Simulation summary

Compound, Space group, Case, Functional, Number of germanium vacancies remaining, Final count of defect atoms (interstitials + shifted atoms + antisites), Number of same-species replacements, Final distance of the primary recoil atom from its original lattice site [angstrom]
Ge, Fd-3m, "recoiling Ge atom, bonded to 4 Ge, 144-atom cell at 0 K, kicked along [-0.04 -0.73 1], 35° from pointing at a bonded neighbour, on a line that passes 0.6 Å from the Ge atom 4.0 Å ahead, one trajectory after a recoil of 51.4 eV", r²SCAN molecular dynamics, 1, 1, 5, 4.5